Simulation summary

Within ωB97M-V/SMD//B3LYP-D4 with no outer waters, aqueous [Y(HO2)3(H2O)3] (roughly capped square antiprismatic, singlet, ligand bound by 3 O and 3 OH, protonated at coordinated O ×3; ligand, in any protonation state: peroxide) is found to have a lowest Wiberg bond order from Y to the ligand's O of 0.44, a highest Wiberg bond order from Y to the ligand's O of 0.46, a lowest Wiberg bond order from Y to the ligand's OH of 0.22, a highest Wiberg bond order from Y to the ligand's OH of 0.24, a smallest Wiberg bond order among the Y–OH2 bonds of 0.27 and a WBI_max(Y–OH₂) of 0.29.